Simulation summary

crystal  symmetry  case  functional  remark  electron affinity [eV]
monoclinic RbHS  No. 11  (010) slab, 5.0 Å film  HSE06  -  1.5
monoclinic ordered PtSe$_{1.8}$Te$_{0.2}$  No. 8  two-dimensional (2D) nanosheet, 1 layer  LDA  doubtful  4.6
monoclinic Cs$_2$SiH$_2$F$_4$  No. 12  (010) slab, 5.9 Å film  optB88-vdW  -  0.8
CaBiO2Cl  P21/m  (110) surface, 10.2 Å film  SCAN+rVV10  -  3.1
tetragonal SrAuAs  No. 109  (110) slab, 4.6 Å film  HSE06  -  3.3
Mg2CoBr6  P-31m  sheet, 2 layers  vdW-DF2  -  5.8
tetragonal Rb$_2$MgCl$_2$Br$_2$  No. 139  (100) slab, 12.5 Å film  HSEsol  -  1.7
tetragonal YCuOSe  No. 129  (100) slab, 3.8 Å film  PBEsol  -  3.1
ScInSe2  R3m  (11-20) surface, 3.8 Å film  HISS+SOC  -  3.2
monoclinic ordered Ta$_{0.5}$Nb$_{0.5}$P  No. 7  (010) slab, 9.4 Å film  HSE06  -  3.9
rhombohedral CoCl$_3$  No. 148  two-dimensional (2D) nanosheet, 3 layers  r²SCAN+rVV10  -  5.4
trigonal Ti$_3$Pt$_2$NiGe$_3$  No. 156  (11$\bar{2}$0) slab, 8.2 Å film  r²SCAN+rVV10  -  4.2
monoclinic CaWO$_4$  No. 13  (010) slab, 5.8 Å film  r2SCAN  -  3.0
rhombohedral KUF$_6$  No. 148  (11$\bar{2}$0) slab, 3.8 Å film  LDA+U  -  4.5
orthorhombic YSc$_2$N$_3$  No. 63  (100) slab, 5.7 Å film  r2SCAN  -  2.0
rhombohedral MgHgZn$_2$S$_4$  No. 160  (11$\bar{2}$0) slab, 5.9 Å film  PBEsol  -  3.8
rhombohedral RbBrF$_6$  No. 166  (11$\bar{2}$0) slab, 3.9 Å film  r2SCAN  -  4.5
tetragonal KLiS  No. 129  (100) slab, 12.8 Å film  HISS  -  1.2
rhombohedral InGa$_4$As$_3$Sb$_2$  No. 160  (11$\bar{2}$0) slab, 4.2 Å film  PBEsol  -  3.8
Gd2O2Te  I4/mmm  (101) surface, 3.7 Å film  r2SCAN  -  1.5
Ca2RuH6  Fm-3m  (111) surface, 12.3 Å film  r²SCAN+D3(BJ)-ATM  -  1.2
hexagonal CsRbY$_2$Se$_4$  No. 187  (11$\bar{2}$0) slab, 4.2 Å film  HSE06  -  2.1
In4AlP4Sb  Cm  (11-20) surface, 8.4 Å film  r²SCAN+D3(BJ)  -  3.8
orthorhombic Al$_3$B$_2$As$_5$  No. 44  (100) slab, 7.4 Å film  LDA  -  4.9
La2Si2O7  C2/m  (110) surface, 5.7 Å film  PBEsol  -  1.7
pyrite-type PbO2  Pa-3  (110) surface, 3.8 Å film  r2SCAN  -  6.4
orthorhombic InI$_2$  No. 52  (001) slab, 5.5 Å film  r2SCAN  -  3.7
ScBiO3  P21/c  (001) surface, 11.3 Å film  HSE06  -  2.0
orthorhombic Li$_2$ZrO$_3$  No. 65  (010) slab, 19.0 Å film  PBEsol  -  2.4
monoclinic AgTl$_3$Te$_2$  No. 14  (010) slab, 11.1 Å film  HSE06  doubtful: differences from other cells or methods may come from unequal k-meshes, smearings or other settings  3.6
tetragonal Ag$_2$TeI$_4$  No. 87  (100) slab, 12.0 Å film  SCAN+rVV10  -  5.1
RbNa5As2  Immm  (010) surface, 8.9 Å film  PBEsol  -  2.4